First-principles data

We ran DD-r2SCANH on SrMg2H6 (space group P4/mmm) (P = 4 GPa) and found that its calculated band gap is 4.96 eV.
When γ′-TaCo3 is calculated with rev-vdW-DF2, the density of states within about 0.2 eV of the Fermi level is 0.916 states/eV per atom and the mean Fermi velocity is 2.609 10⁵ m/s.
We ran DFT (PBEsol) on Bi2GaO4F (space group C2/m) and found that its mean electron mass is 0.43 electron masses.
When Cd3Sc3As3SeS2 (space group Cm) is calculated with PBE0, the calculated smallest direct gap is 3.289 eV.
When AuGaSSe (space group I212121) is calculated with HSE06 hybrid DFT, the calculated smallest direct gap is 0.766 eV and the hole mass (harmonic mean over directions) is 0.273 m_e.
We ran TM on La2Ir2Au (space group Immm) and found that its density of states within about 0.2 eV of the Fermi level is 0.698 states/eV per atom.
We ran DFT-LDA on Ti2InN (space group P63/mmc) and found that its density of states within about 0.2 eV of the Fermi level is 0.562 states/eV per atom.
When Y3AsS2 (space group P-3m1) is calculated with optPBE-vdW, the density of states within about 0.4 eV of the Fermi level is 0.393 states/eV per atom.